DFT results

PBE+rVV10L gives GaAlBi2 (space group R3m) (remark: doubtful) a DOS near EF (about ±0.2 eV) of 0.060 states/eV per atom.
SevenNet-l3i5 (machine-learned potential) gives CaPd2As2 (space group I4/mmm) (+3% biaxial strain in the (001) plane) a volume of 20 Å3/atom.